DFT results

compound, space group, system, theory, energy of formation [eV]
Y6PtIn2, P-62m, "neutral In vacancy, 27-atom cell, from the pure elements", r²SCAN, 2.6